tetragonal Ti5Si4(100)/rhombohedral NaErS2(0001) was studied in r2SCAN+rVV10 with HSE06 band edges (remark: this method failed a lab check: a barrier's change between two metals on one substrate; 4f levels left out), where its Schottky barrier height for electrons equals 0.621 eV and its Schottky barrier height for holes equals 2.52 eV.